compound	symmetry	case	method	remark	reduction of the lattice thermal conductivity at 300 K [%]	added thermal resistivity at 300 K [m K/kW]
cubic C	Fd-3m, cubic	W interstitial defect, with 1 × 10²⁰ cm⁻³ of charge-neutral defects	HSE06 (partly with r²SCAN force constants) + T-matrix and Boltzmann transport	the same calculation in r2SCAN missed its lab check; from a small supercell, whose images affect the defect strongly	86	2.4
4H-SiC	P6_3mc, hexagonal	Cl atom occupying a C lattice site, 4H phase, 1×10²⁰ cm⁻³ defects on C h sites, charge state +3, without free-carrier scattering, orientationally averaged	PBEsol (partly with r²SCAN force constants) + T-matrix and Boltzmann transport	the same calculation in r2SCAN missed its lab check on dopants that give free carriers; the defect's scattering is probably a little low; from a small supercell, whose images affect the defect strongly	50	2.3